Calculated properties

Task: estimate the HSE06 ΔSCF on r2SCAN+rVV10 geometries result for a surface Zn atom (bonded to 4 O; 1.4 Å below the adsorbate-free surface's top heavy atom; one of 3 alike) beside intact adsorbed SiMe2(NMe2)2 on (0001)-oriented wurtzite-phase ZnO, surface-hydroxylated to 5.6 bridging OH groups/nm² (adsorbate coverage of 0.92 per nm²) (remark: its lab check passed, but had no case like this; the slab has an unscreened polarization field; the slab's own field lowers the top's lines by roughly 0.2 eV against the substrate's; a bond of the surface opens).
Answer: Zn 2p3/2 binding energy shift relative to the substrate peak 0.26 eV